First-principles data

crystal & space group & system & functional & remark & result & lab value \\
\hline
Ge6SiSn5 & No. 157 & carbon substitutional on germanium (site 1 of 3), 1 in 18 & PBE & - & calculated energy of the lowest unoccupied state relative to the highest occupied state 0.000 eV & - \\
beta-Ga2O3 & C2/m & N substituting for O (site 3 of 3), 16.7% N & HSE06@PBE & - & calculated energy of the lowest unoccupied state relative to the highest occupied state 1.835 eV; total magnetization of the cell 1 Bohr magnetons; largest local spin magnetic moment μ_spin 0.296 Bohr magnetons & - \\
ordered ZnSe0.5Te0.5 & No. 160 & neutral zinc-on-selenium antisite, 28-atom cell & r2SCAN & - & calculated energy of the lowest unoccupied state relative to the highest occupied state 0.400 eV & - \\
wurtzite CdO & - & silver substitutional on cadmium, under -1% of biaxial strain in the (0001) plane, 12.5% Ag & r2SCAN0 & doubtful: the step to a band edge, which was taken from another method's bands, may not hold here & calculated energy of the lowest unoccupied state relative to the highest occupied state 0.000 eV & - \\
HfSe2 & No. 164 & under -1% of biaxial strain in the (0001) plane & PBEsol & - & calculated energy of the lowest unoccupied state relative to the highest occupied state 0.142 eV & - \\
Cs2MnNiI6 & P-3m1 & neutral Cs vacancy, 30-atom cell & B3LYP & - & calculated energy of the lowest unoccupied state relative to the highest occupied state 0.705 eV; total magnetization of the cell 8 Bohr magnetons; largest local spin magnetic moment μ_spin 4.370 Bohr magnetons & - \\
ordered CdS0.5Se0.5 & No. 156 & neutral selenium vacancy (site 1 of 2), 32-atom cell & HSE06@PBE & - & calculated energy of the lowest unoccupied state relative to the highest occupied state 1.939 eV & - \\
GeSi5 & No. 12 & arsenic substitutional on silicon (site 4 of 5), 5% As & LDA & - & calculated energy of the lowest unoccupied state relative to the highest occupied state 0.000 eV & - \\
Cd3S2Se & No. 8 & bismuth substitutional on selenium (site 1 of 2), 25% Bi & PBEsol & - & calculated energy of the lowest unoccupied state relative to the highest occupied state 0.000 eV & - \\
ordered In0.25Ga0.75As0.5Sb0.5 & No. 156 & tin substitutional on arsenic (next to 4 Ga), under +1.6% of biaxial strain in the (0001) plane, 12.5% Sn & PBEsol+D3(BJ) & - & calculated energy of the lowest unoccupied state relative to the highest occupied state 0.000 eV & - \\
SnGe7 & I-42m & - & HSEsol & - & calculated energy of the lowest unoccupied state relative to the highest occupied state 0.067 eV & - \\
InN & - & - & PBE & - & calculated energy of the lowest unoccupied state relative to the highest occupied state 0.000 eV; calculated width of the largest electronic gap close to E_F 0.205 eV & band gap 0.7 eV (300 K, direct) \\
orthorhombic LiMgN & - & neutral magnesium vacancy, 24-atom cell & B3LYP & - & calculated energy of the lowest unoccupied state relative to the highest occupied state 0.000 eV; total magnetization of the cell 2 Bohr magnetons; largest local spin magnetic moment μ_spin 0.346 Bohr magnetons & - \\
Cu2InGaO4 & P-3m1 & Cl substituting for O (next to 1 Cu), 25% Cl & PBE+D3(BJ) & - & calculated energy of the lowest unoccupied state relative to the highest occupied state 0.000 eV & - \\
GeRu & No. 221 & neutral ruthenium vacancy, 32-atom cell & BLYP & - & calculated energy of the lowest unoccupied state relative to the highest occupied state 0.000 eV & - \\
chalcopyrite Sb2SnZn & - & neutral zinc-on-tin antisite, 32-atom cell & PBEsol & - & calculated energy of the lowest unoccupied state relative to the highest occupied state 0.000 eV & - \\
wakefieldite (O4VY) & - & neutral vanadium-on-yttrium antisite, 36-atom cell & LAK & - & calculated energy of the lowest unoccupied state relative to the highest occupied state 1.738 eV & - \\
MgHgSe2 & P3m1 & Sb substituting for Se (next to 1 Hg and 3 Mg), 5.56% Sb & PBEsol & doubtful: the moment doesn't fit the electron count, so bands are partly filled on this k-mesh & calculated energy of the lowest unoccupied state relative to the highest occupied state 0.000 eV & - \\
GeO8Ti2V & No. 35 & neutral germanium-on-titanium antisite (site 2 of 2), 24-atom cell & HSE03 & - & calculated energy of the lowest unoccupied state relative to the highest occupied state 2.325 eV; total magnetization of the cell 2 Bohr magnetons; largest local spin magnetic moment μ_spin 0.976 Bohr magnetons & - \\
Ag2F5Na3 & No. 71 & oxygen substitutional on fluorine (site 1 of 3), 20% O & SCAN & - & calculated energy of the lowest unoccupied state relative to the highest occupied state 0.000 eV & - \\
AlIn2N3 & No. 156 & oxygen substitutional on nitrogen (site 6 of 6), 1 in 18 & r2SCAN+rVV10 & - & calculated energy of the lowest unoccupied state relative to the highest occupied state 0.000 eV & - \\
ordered Ga0.5Al0.5P0.75Sb0.25 & No. 160 & neutral native aluminum interstitial, 32-atom cell & LDA & - & calculated energy of the lowest unoccupied state relative to the highest occupied state 0.000 eV & - \\
B20 CoGe & No. 198 & neutral germanium-on-cobalt antisite, 32-atom cell & PBEsol & doubtful: the moment doesn't fit the electron count, so bands are partly filled on this k-mesh & calculated energy of the lowest unoccupied state relative to the highest occupied state 0.000 eV & - \\
ordered In0.5Ga0.5P0.5As0.5 & No. 21 & under -2.4% of biaxial strain in the (110) plane (on the ordered crystal's own axes) & LDA & - & calculated energy of the lowest unoccupied state relative to the highest occupied state 0.159 eV & - \\
B1 PbS & - & neutral lead vacancy, 32-atom cell & LDA & - & calculated energy of the lowest unoccupied state relative to the highest occupied state 0.000 eV & - \\
HgMgSeTe & R3m & - & LDA (VWN) & - & calculated energy of the lowest unoccupied state relative to the highest occupied state 0.116 eV & - \\
luzonite-type In0.25Ga0.75As & - & tin substitutional on gallium, 1 in 12 & AM05 & - & calculated energy of the lowest unoccupied state relative to the highest occupied state 0.000 eV & - \\
GeN2Zn & No. 160 & neutral zinc vacancy, 28-atom cell & PBE & doubtful: the moment doesn't fit the electron count, so bands are partly filled on this k-mesh & calculated energy of the lowest unoccupied state relative to the highest occupied state 0.000 eV & - \\
BiGeSbSe4 & - & isolated sheet & PBE & - & calculated energy of the lowest unoccupied state relative to the highest occupied state 0.000 eV & - \\
rock salt PbSe & No. 225 & - & PBEsol & - & calculated energy of the lowest unoccupied state relative to the highest occupied state 0.106 eV & - \\
GaB2As3 & P3m1 & Cd substituting for B (site 1 of 4), 1 in 16 & PBEsol & - & calculated energy of the lowest unoccupied state relative to the highest occupied state 0.000 eV & - \\
BiSb3SeTe5 & No. 8 & - & HSEsol & - & calculated energy of the lowest unoccupied state relative to the highest occupied state 0.178 eV & - \\